1. α-Al₂O₃ (0001) (hydroxylated, bridging OH: 15.3 nm⁻²), intact adsorbed HfI4, adsorbate coverage of 0.73 per nm²: r2SCAN on r2SCAN+rVV10 geometries ΔVL on adsorption with respect to the adsorbate-free substrate 2.11 eV
2. hydroxylated α-cristobalite SiO₂(101) (single silanols, 4.9 OH/nm²), reacted NH (turned into NH2 (with H from the slab, on O)), adsorbate coverage of 0.61 per nm²: r2SCAN on r2SCAN+rVV10 geometries (remark: other products may be lower) ΔVL on adsorption with respect to the adsorbate-free substrate -0.18 eV
3. Si(111), with one H on each top Si atom, reacted NF3 (split into F2N (on Si) and F (on Si)), coverage 0.87 per nm²: r2SCAN on r2SCAN+rVV10 geometries (remark: other products may be lower) ΔVL on adsorption with respect to the adsorbate-free substrate 0.62 eV